| Formula | System | Functional | Remark | Result |
|---|---|---|---|---|
| SiO2(101) surface (α-cristobalite) bearing 4.9 OH/nm² as single silanols | reaction O-SiH2(NHtBu)* + H2O + H2O → O-SiH2(OH)* + tBuNH2 + H2O (co-reactant's ligand exchange; following O-H* + SiH2(NHtBu)2 → O-SiH2(NHtBu)* + tBuNH2; the grafted Si is bonded to one O of the surface), periodic surface cell, 1.63 nm² | transition-state theory on ωB97M-V//r2SCAN+rVV10 | r2SCAN+rVV10 missed its lab check on barriers; a higher saddle may lie on the way; a lower path may exist; the products lie above the transition state | log10(k/s⁻¹) from the adsorbed state at 100 °C -0.8; log10(k/s⁻¹) from the adsorbed state at 200 °C 1.7; log10(k/s⁻¹) from the adsorbed state at 300 °C 3.4; log10(k/s⁻¹) from the adsorbed state at 400 °C 4.5 |
| otherwise bare GaN(10-10) | reaction CH3* + H* → CH4(g) (recombinative desorption) at two bonded surface atoms (Sc-CH3 and N-H), periodic surface cell, 1.32 nm² | transition-state theory on RPBE//r2SCAN+rVV10 | r2SCAN+rVV10 missed its lab check on barriers | log10(k/s⁻¹) at 700 °C 7.7; log10(k/s⁻¹) at 900 °C 8.5; log10(k/s⁻¹) at 1100 °C 9.0 |
| hydrogen-covered silicon (001)-2×1 surface containing nonrebonded SB steps | reaction SiH3(g) + H* → SiH4(g) (abstraction by a radical) at a surface Si atom at a step's edge, periodic surface cell, 4.73 nm² | transition-state theory on r2SCAN+rVV10 | this method missed its lab check on barriers; a barrierless path may exist; the surface has already gained unpaired spins | log10(k/s⁻¹) from the adsorbed state at 400 °C 11.9; log10(k/s⁻¹) from the adsorbed state at 600 °C 12.3 |
| hydroxylated anatase TiO2(001), with 4.7 terminal OH per nm² | reaction OH* + aniline → NHPh* + H2O (surface group's replacement), 1.28 nm² cell | transition-state theory on rev-vdW-DF2//r2SCAN+rVV10 | not checked against measurements; the barrier may be largely the molecule's release from another site; the products lie above the transition state | log10(k/s⁻¹) from the adsorbed state at 100 °C -1.1; log10(k/s⁻¹) from the adsorbed state at 200 °C 1.9; log10(k/s⁻¹) from the adsorbed state at 300 °C 3.8; log10(k/s⁻¹) from the adsorbed state at 400 °C 5.2 |
| H-covered Si(001)-2×1, strained by −3.0% in its plane | reaction Ge (second layer) + Si (top layer) → Ge (top layer) + Si (second layer) (direct exchange between the top two layers; the two bonded atoms swap places directly, with no adatom or vacancy to help), periodic surface cell, 2.22 nm² | transition-state theory on HSE06-D3(BJ)//r2SCAN+rVV10 | not checked against measurements | log10(k/s⁻¹) at 400 °C -11.0; log10(k/s⁻¹) at 600 °C -5.2; log10(k/s⁻¹) at 800 °C -1.6; log10(k/s⁻¹) at 1000 °C 0.9 |
| H/Ge(111) surface, H-covered everywhere but the reaction site | reaction CH3* + H* → CH4(g) (recombinative desorption) at two neighbouring top atoms (Ge-CH3 and Ge-H), periodic surface cell, 1.25 nm² | transition-state theory on rev-vdW-DF2//r2SCAN+rVV10 | r2SCAN+rVV10 missed its lab check on barriers | log10(k/s⁻¹) at 300 °C -6.2; log10(k/s⁻¹) at 400 °C -3.3; log10(k/s⁻¹) at 500 °C -1.1 |
| Re(0001) with 8.6 O/nm² on the terrace | etch step *ReO2 + *O → ReO3(g) (the Re is an adatom, and takes O from the terrace), 1.05 nm^2 surface supercell | transition-state theory on rev-vdW-DF2//r2SCAN+rVV10 | not checked against measurements; a higher saddle may lie on the way; the products lie above the transition state | log10(k/s⁻¹) for barrier crossing at 25 °C -5.9; log10(k/s⁻¹) for barrier crossing at 250 °C 2.4; log10(k/s⁻¹) for barrier crossing at 600 °C 6.8 |
| hydroxylated bixbyite In2O3(111), OH_br density = 3.4 nm⁻² (br = bridging) | reaction O-H* + MoO2Cl2 → O-MoO2Cl* + HCl (first ligand exchange), periodic surface cell, 1.78 nm² | transition-state theory on RPBE//r2SCAN+rVV10 | r2SCAN+rVV10 missed its lab check on barriers; a more strongly bound state lies off this path; the products lie above the transition state | log10(k/s⁻¹) from the adsorbed state at 100 °C 4.9; log10(k/s⁻¹) from the adsorbed state at 200 °C 6.6; log10(k/s⁻¹) from the adsorbed state at 300 °C 7.7; log10(k/s⁻¹) from the adsorbed state at 400 °C 8.5 |
| Ta(110) with 4.9 Cl/nm² on the terrace | etch step *TaCl3 + *Cl → TaCl4(g) (the Ta is an adatom, and takes Cl from the terrace), 1.23 nm^2 surface supercell | transition-state theory on rev-vdW-DF2//r2SCAN+rVV10 | not checked against measurements; a higher saddle may lie on the way; the products lie above the transition state | log10(k/s⁻¹) for barrier crossing at 25 °C 5.4; log10(k/s⁻¹) for barrier crossing at 250 °C 8.4; log10(k/s⁻¹) for barrier crossing at 600 °C 10.0 |
| (0001) surface of β-Si3N4 covered by 6.0 NH2 and 6.0 NH per nm² | reaction N-H* + BCl3 → N-BCl2* + HCl (first ligand exchange), periodic surface cell, 1.50 nm² | transition-state theory on RPBE//r2SCAN+rVV10 | r2SCAN+rVV10 missed its lab check on barriers; the saddle may be that of another motion | log10(k/s⁻¹) from the adsorbed state at 100 °C 3.2; log10(k/s⁻¹) from the adsorbed state at 200 °C 5.3; log10(k/s⁻¹) from the adsorbed state at 300 °C 6.7; log10(k/s⁻¹) from the adsorbed state at 400 °C 7.6 |
| InN (0001) surface, 2×2, In adatoms, otherwise adsorbate-free | reaction H2O(g) → OH* + H* (dissociative adsorption; OH goes to the In rest atom and H to the In adatom) at an adatom and the nearest rest atom (bare In and bare In), periodic surface cell, 1.30 nm² | transition-state theory on rev-vdW-DF2//r2SCAN+rVV10 | r2SCAN+rVV10 missed its lab check on barriers | log10(k/s⁻¹) from the adsorbed state at 400 °C 7.3; log10(k/s⁻¹) from the adsorbed state at 550 °C 8.3; log10(k/s⁻¹) from the adsorbed state at 700 °C 9.0 |
| a-AlF3 | ligand transfer F* + Hhfac → hfac* + HF, which hands hfac to a top Al atom (originally bonded to 5 F), 1.39 nm^2 surface supercell | transition-state theory on HSE06-D3(BJ)//r2SCAN+rVV10 | r2SCAN+rVV10 missed its lab check on barriers; a higher saddle may lie on the way; a lower path may exist; one site of one small amorphous model; the barrier may be largely the molecule's release from another site; the products lie above the transition state | log10(k/s⁻¹) from the adsorbed state at 150 °C -6.6; log10(k/s⁻¹) from the adsorbed state at 250 °C -2.7; log10(k/s⁻¹) from the adsorbed state at 350 °C -0.1 |
| bare monoclinic HfO2(-111) | reaction MoF6 → MoF5* + F* (dissociative adsorption), 1.31 nm² cell | transition-state theory on rev-vdW-DF2//r2SCAN+rVV10 | r2SCAN+rVV10 missed its lab check on barriers; a higher saddle may lie on the way; a lower path may exist; the saddle covers only a later part of the step | log10[k(100 °C)/s⁻¹], starting from the first state of the path 1.2; log10[k(200 °C)/s⁻¹], starting from the first state of the path 3.4; log10[k(300 °C)/s⁻¹], starting from the first state of the path 4.9; log10[k(400 °C)/s⁻¹], starting from the first state of the path 5.9 |
| amorphous InGaZnO4 with an areal OH density of 6.9 groups/nm² | reaction O-H* + O-Ta(NMe2)4* → (O)2Ta(NMe2)3* + HNMe2 (later ligand exchange; following O-H* + Ta(NMe2)5 → O-Ta(NMe2)4* + HNMe2; the grafted Ta is bonded to two O of the surface), periodic surface cell, 1.16 nm² | transition-state theory on RPBE//r2SCAN+rVV10 | r2SCAN+rVV10 missed its lab check on barriers; a higher saddle may lie on the way; one patch of a glass that a learned potential made; the products lie above the transition state | log10(k/s⁻¹) at 100 °C -3.0; log10(k/s⁻¹) at 200 °C 0.2; log10(k/s⁻¹) at 300 °C 2.2; log10(k/s⁻¹) at 400 °C 3.7 |
| clean Si(001)-(2×1) surface | reaction C (adatom) + Si (top layer) → C (top layer) + Si (adatom) (an adatom's exchange into the top layer), periodic surface cell, 2.36 nm² | transition-state theory on HSE06-D3(BJ)//r2SCAN+rVV10 | not checked against measurements | log10(k/s⁻¹) at 400 °C 6.0; log10(k/s⁻¹) at 600 °C 7.7; log10(k/s⁻¹) at 800 °C 8.7; log10(k/s⁻¹) at 1000 °C 9.4 |
| Ru(0001) with 4.0 O/nm² on the terrace | etch step *RuO + *O → RuO2(g) (the Ru is an adatom, and takes O from the terrace), 1.01 nm^2 surface supercell | transition-state theory on rev-vdW-DF2//r2SCAN+rVV10 | not checked against measurements; the products lie above the transition state | log10(k/s⁻¹) for barrier crossing at 25 °C 5.7; log10(k/s⁻¹) for barrier crossing at 250 °C 8.9; log10(k/s⁻¹) for barrier crossing at 600 °C 10.5 |
| AlN(10-10), outermost Al atoms each bonded to one NH2, outermost N atoms each bonded to one H | reaction N-AlEt2* + H → N-AlEt* + C2H6 (ligand's removal by a hydrogen atom; following N-H* + AlEt3 → N-AlEt2* + C2H6; the grafted Al is bonded to one N and one NH2 of the surface), periodic surface cell, 0.93 nm² | transition-state theory on rev-vdW-DF2//r2SCAN+rVV10 | not checked against measurements | log10(k/s⁻¹) from the adsorbed state at 300 °C 7.6; log10(k/s⁻¹) from the adsorbed state at 400 °C 8.3 |
| otherwise clean mixed-dimer GaP(001)-(2×4) surface | reaction C2H5* → H* + C2H4(g) (β-hydride elimination; the group's β H atom goes to a surface P atom that is bonded to its site) at the two atoms of one dimer (Ga-C2H5 and bare P), periodic surface cell, 2.36 nm² | transition-state theory on r2SCAN+rVV10 | not checked against measurements | log10(k/s⁻¹) at 400 °C 6.1; log10(k/s⁻¹) at 550 °C 7.4; log10(k/s⁻¹) at 700 °C 8.3 |
| hydroxyl-terminated α-Al2O3(0001), 15.3 bridging OH per nm² | reaction O-H* + RuCp2 → O-Ru(C5H5)* + CpH (first ligand exchange), periodic surface cell, 1.37 nm² | transition-state theory on r2SCAN+rVV10 | this method missed its lab check on barriers; a lower path may exist | log10(k/s⁻¹) from the adsorbed state at 100 °C -33.5; log10(k/s⁻¹) from the adsorbed state at 200 °C -23.7; log10(k/s⁻¹) from the adsorbed state at 300 °C -17.3; log10(k/s⁻¹) from the adsorbed state at 400 °C -12.8 |
| clean silicon (001) 2×1 surface under an equibiaxial in-plane strain of −1.5% | reaction Te (adatom) + Si (top layer) → Te (top layer) + Si (adatom) (an adatom's exchange into the top layer), periodic surface cell, 2.29 nm² | transition-state theory on RPBE//r2SCAN+rVV10 | not checked against measurements | log10(k/s⁻¹) at 400 °C 0.1; log10(k/s⁻¹) at 600 °C 3.1; log10(k/s⁻¹) at 800 °C 4.9; log10(k/s⁻¹) at 1000 °C 6.2 |
| hydroxylated monoclinic ZrO2(001) surface with a bridging OH density of 7.5 nm⁻² | reaction O-Hf(NEtMe)3* + H2O → O-Hf(NEtMe)2(OH)* + HNEtMe (co-reactant's ligand exchange; following O-H* + Hf(NEtMe)4 → O-Hf(NEtMe)3* + HNEtMe; the grafted Hf is bonded to two O and one OH of the surface), periodic surface cell, 1.07 nm² | transition-state theory on rev-vdW-DF2//r2SCAN+rVV10 | r2SCAN+rVV10 missed its lab check on barriers; a higher saddle may lie on the way; the barrier may be largely the molecule's release from another site | log10(k/s⁻¹) from the adsorbed state at 300 °C 6.0; log10(k/s⁻¹) from the adsorbed state at 400 °C 6.9 |
| W(110) with 3.5 Cl/nm² on the terrace | etch step *WO + *Cl → WOCl(g) (the W is an adatom, and takes Cl from the terrace), 1.13 nm^2 surface supercell | transition-state theory on RPBE//r2SCAN+rVV10 | not checked against measurements; the products lie above the transition state | log10(k/s⁻¹) for barrier crossing at 25 °C 6.4; log10(k/s⁻¹) for barrier crossing at 250 °C 9.2; log10(k/s⁻¹) for barrier crossing at 600 °C 10.7 |